Crystal & Case & Functional & Remark & Gibbs energy of the second transition state relative to the separated reactants (In-P breaks, 25 °C) [kJ/mol] \\
\hline
hydrolysis of In(OH)2(H2O)–PH2 (a cluster mimicking InP) at the In–P bond promoted by NH3(aq) & 3 further explicit waters, etchant at 1 mol/L, hydrolysis & PBE0-D3(BJ)/SMD//B3LYP-D4 & this method missed its lab check; in ωB97M-V/SMD it lies below a neighboring minimum, so is no barrier from that side; includes the metal's uptake of water; the metal may hold too few waters & 27.3 \\